Calculated properties

Bi6IrO12 in R-3 by r2SCAN meta-GGA → ΔH<sub>f</sub> -1.18 eV/atom
trigonal MoTeSe in #164 by r²SCAN+D4 → ΔH<sub>f</sub> -0.51 eV/atom